First-principles data

According to rev-vdW-DF2, RuOCp adsorbed on Ru(0001) has an adsorbate net charge from Bader charge analysis of -0.51 e, a change in work function due to adsorption of one adsorbate per 1.02 nm² of -1.02 eV and a top harmonic vibrational frequency of the adsorbed species of 3155 cm^-1. According to rev-vdW-DF2, SiI3 adsorbed on Si-terminated ZrSi2(021) (axes c < a < b) (remark: some starts fell apart, so it may be short-lived) has an adsorbate net charge from Bader charge analysis of -0.42 e, a change in work function due to adsorption of one adsorbate per 0.92 nm² of -0.47 eV and a top harmonic vibrational frequency of the adsorbed species of 385 cm^-1. According to r2SCAN+rVV10, HF* on rutile TiO₂(110) chlorinated with 2.6 on-top and 2.6 bridging Cl per nm² (coverage 0.87 × 10¹⁴ cm⁻², molecular state) has a Q_Bader(adsorbate), net of -0.06 e and a ΔE_vac on adsorption of -0.03 eV. According to rev-vdW-DF2, Mo(N(CH3)2)4 adsorbed on Mo(110) precovered with 11.4 O per nm² (simulation cell of 1.75 nm² in the surface plane) (remark: includes a transfer of charge that depends on the cell, and is probably overstated; an adsorbed state may be short-lived; it may split as it lands; the layer has a lower arrangement that the search missed) has an adsorbate net charge from Bader charge analysis of 0.97 e, an adsorption-induced work function change of -2.46 eV and a top harmonic vibrational frequency of the adsorbed species of 3049 cm^-1. At the rev-vdW-DF2 level, Rh(111) with adsorbed CH₃NHCH shows an adsorbate net charge from Bader charge analysis of -0.08 e, a change in work function due to adsorption of one adsorbate per 1.01 nm² of -0.95 eV and a top harmonic vibrational frequency of the adsorbed species of 3303 cm^-1. According to rev-vdW-DF2, adsorbed CCC on Co/Si-terminated CoSi(100) has an adsorbate net charge from Bader charge analysis of -2.46 e, a change in work function due to adsorption of one adsorbate per 1.17 nm² of 0.03 eV and a top harmonic vibrational frequency of the adsorbed species of 1575 cm^-1. At the rev-vdW-DF2 level, HI adsorbed on Si-terminated tetragonal MoSi2(112) precovered with 14.5 O per nm² (1.24 nm² cell) (remark: the surface itself rearranges; the layer has a lower arrangement that the search missed; may include a further rebuilding of the surface) shows an adsorbate net charge from Bader charge analysis of 0.19 e, an adsorption-induced work function change of -0.91 eV and a top harmonic vibrational frequency of the adsorbed species of 2090 cm^-1. According to rev-vdW-DF2, Co(0001) with adsorbed CoH(PF₃) (remark: a ligand is bound by another atom than usual; some starts fell apart, so it may be short-lived) has an adsorbate net charge from Bader charge analysis of -0.20 e, a change in work function due to adsorption of one adsorbate per 0.85 nm² of -0.27 eV and a top harmonic vibrational frequency of the adsorbed species of 1043 cm^-1. At the rev-vdW-DF2 level, TiN adsorbed on N/Ti-terminated TiN(100) shows an adsorbate net charge from Bader charge analysis of -0.18 e, a change in work function due to adsorption of one adsorbate per 1.07 nm² of 0.34 eV and a top harmonic vibrational frequency of the adsorbed species of 821 cm^-1. At the r2SCAN+rVV10 level, (benzene)(1,3-cyclohexadiene)ruthenium adsorbed on amorphous Al2O3 with 7.2 OH per nm² (coverage 0.90 × 10¹⁴ cm⁻², molecular state) (remark: one small patch, and a learned potential made the glass; the surface is metastable, as it has a lower form) shows a Q_Bader(adsorbate), net of 0.03 e and a ΔE_vac on adsorption of -0.22 eV. According to r2SCAN+rVV10, EtSH adsorbed on Si(100)-(2×1), with one OH and one H on each dimer, and every OH on the same side of the row (coverage 0.85 × 10¹⁴ cm⁻², molecular state) has a Q_Bader(adsorbate), net of 0.05 e and a ΔE_vac on adsorption of -0.02 eV. At the rev-vdW-DF2 level, SiClN(C(CH3)(NCH(CH3)2))(CH(CH3)2) adsorbed on Ni-terminated δ-Ni2Si(100) (axes b < a < c) shows an adsorbate net charge from Bader charge analysis of 0.28 e, a change in work function due to adsorption of one adsorbate per 1.57 nm² of -0.94 eV and a top harmonic vibrational frequency of the adsorbed species of 3094 cm^-1. At the r2SCAN+rVV10 level, C2H6 adsorbed on amorphous SiO2 with 4.1 Si-CH3 per nm² (coverage 0.69 per nm², intact) (remark: one small patch, and a learned potential made the glass) shows a Q_Bader(adsorbate), net of 0.00 e and a ΔE_vac on adsorption of 0.03 eV. At the rev-vdW-DF2 level, Cu(111) with adsorbed CH₃N(CH₃)CHC(CH₃)(O)O shows an adsorbate net charge from Bader charge analysis of -0.66 e, a change in work function due to adsorption of one adsorbate per 0.9 nm² of -1.74 eV and a top harmonic vibrational frequency of the adsorbed species of 3089 cm^-1. According to r2SCAN+rVV10, SiMeCl3 adsorbed on a free monolayer of MoS2 (coverage 0.72 × 10¹⁴ cm⁻², molecular state) has a Q_Bader(adsorbate), net of 0.00 e and a ΔE_vac on adsorption of 0.08 eV. According to r2SCAN+rVV10, OH on W(110) with one threefold-hollow O per two surface W atoms in a (2×1) arrangement (coverage 0.88 × 10¹⁴ cm⁻², molecular state) has a Q_Bader(adsorbate), net of -0.62 e, a work function change upon adsorption of -0.34 eV and an absolute net spin population of the adsorbate from Hirshfeld analysis of 0.00 μ_B. At the rev-vdW-DF2 level, CNH adsorbed on Ir(111) shows an adsorbate net charge from Bader charge analysis of -0.03 e, a change in work function due to adsorption of one adsorbate per 1.03 nm² of -0.79 eV and a top harmonic vibrational frequency of the adsorbed species of 3621 cm^-1. At the r2SCAN+rVV10 level, SiH₂Cl₂ on AlN(0001) with 75% of top Al sites capped by NH₂ and 25% by NH₃ (coverage 1.00 × 10¹⁴ cm⁻², molecular state) (remark: the slab has an unscreened polarization field) shows a Q_Bader(adsorbate), net of -0.01 e and a ΔE_vac on adsorption of -0.03 eV. According to r2SCAN+rVV10, CHF₃ on β-Si₃N₄(0001) with 6.0 F and 6.0 NH per nm² (coverage 0.67 × 10¹⁴ cm⁻², molecular state) has a Q_Bader(adsorbate), net of -0.01 e and a ΔE_vac on adsorption of 0.35 eV. According to r2SCAN+rVV10, EtSH adsorbed on bare InP(110) (coverage 0.68 per nm², intact) has a Q_Bader(adsorbate), net of 0.09 e and a ΔE_vac on adsorption of -0.47 eV. According to r2SCAN+rVV10, NH₂ on Si₀.₅Ge₀.₅(100)-(2×1):H, one H on every dimer atom (coverage 0.82 × 10¹⁴ cm⁻², molecular state) (remark: one random arrangement of the alloy; a bond of the surface opens) has a Q_Bader(adsorbate), net of -0.80 e, a ΔE_vac on adsorption of -0.17 eV and an absolute net spin population of the adsorbate from Hirshfeld analysis of 0.07 μ_B. According to r2SCAN+rVV10, MoCl₅ on unpassivated Cu₂O(111) (coverage 0.81 × 10¹⁴ cm⁻², molecular state) (remark: partly dissociated, with a bond stretched by over 18%; the gap nearly closes, so it's sensitive to the cell and method; distant slab atoms move, so it may depend on the cell's size; the surface is metastable, as it has a lower form; at best metastable, as a reacted form is lower in r2SCAN+rVV10) has a Q_Bader(adsorbate), net of -0.72 e, a ΔE_vac on adsorption of 0.90 eV and an absolute net spin population of the adsorbate from Hirshfeld analysis of 1.95 μ_B. At the rev-vdW-DF2 level, adsorbed AlCl₃I on Al-terminated Al₃Ta(110) (remark: some starts fell apart, so it may be short-lived) shows an adsorbate net charge from Bader charge analysis of -0.88 e, a change in work function due to adsorption of one adsorbate per 1.4 nm² of 0.75 eV and a top harmonic vibrational frequency of the adsorbed species of 535 cm^-1. According to r2SCAN+rVV10, H₂(ads) on bare monoclinic-phase ZrO₂(1̄11) (coverage 0.75 × 10¹⁴ cm⁻², molecular state) has a Q_Bader(adsorbate), net of 0.01 e and a ΔE_vac on adsorption of -0.10 eV. According to rev-vdW-DF2, adsorbed SiBrI on Si-terminated Mo₅Si₃(110) has an adsorbate net charge from Bader charge analysis of -0.28 e, a change in work function due to adsorption of one adsorbate per 1.01 nm² of 0.45 eV and a top harmonic vibrational frequency of the adsorbed species of 416 cm^-1. At the rev-vdW-DF2 level, adsorbed CH₂CH on Co/Si-terminated CoSi₂(110) shows an adsorbate net charge from Bader charge analysis of -0.83 e, a change in work function due to adsorption of one adsorbate per 1.21 nm² of -0.22 eV and a top harmonic vibrational frequency of the adsorbed species of 3090 cm^-1. At the r2SCAN+rVV10 level, the H₂S/β-Ga₂O₃(010) adsorption system, bare surface (coverage 0.73 × 10¹⁴ cm⁻², molecular state) (remark: the surface is metastable, as it has a lower form; at best metastable, as a reacted form is lower in r2SCAN+rVV10) shows a Q_Bader(adsorbate), net of 0.14 e and a ΔE_vac on adsorption of -0.16 eV. According to rev-vdW-DF2, Pt(111) with adsorbed CCO has an adsorbate net charge from Bader charge analysis of -0.15 e, a change in work function due to adsorption of one adsorbate per 1.29 nm² of -0.17 eV and a top harmonic vibrational frequency of the adsorbed species of 2081 cm^-1. According to r2SCAN+rVV10, SiHCl₃ adsorbed on a bare amorphous InGaZnO₄ slab (coverage 0.86 × 10¹⁴ cm⁻², molecular state) (remark: partly dissociated, with a bond stretched by over 18%; one small patch, and a learned potential made the glass; at best metastable, as a reacted form is lower in r2SCAN+rVV10) has a Q_Bader(adsorbate), net of 0.28 e and a ΔE_vac on adsorption of 0.00 eV. According to rev-vdW-DF2, CH2CCH adsorbed on Ni/Si-terminated NiSi(111) has an adsorbate net charge from Bader charge analysis of -1.91 e, a change in work function due to adsorption of one adsorbate per 1.16 nm² of -0.38 eV and a top harmonic vibrational frequency of the adsorbed species of 3112 cm^-1. According to rev-vdW-DF2, Zn(C2H5) adsorbed on Ni(111) has an adsorbate net charge from Bader charge analysis of 0.25 e, a change in work function due to adsorption of one adsorbate per 0.85 nm² of -0.33 eV and a top harmonic vibrational frequency of the adsorbed species of 3007 cm^-1. At the rev-vdW-DF2 level, cyclo[CH2CHCHCHCHCH] adsorbed on Si-terminated C49-TiSi2(021) (axes a < c < b) (remark: the surface itself rearranges) shows an adsorbate net charge from Bader charge analysis of -1.54 e, a change in work function due to adsorption of one adsorbate per 1.36 nm² of -0.52 eV and a top harmonic vibrational frequency of the adsorbed species of 3090 cm^-1.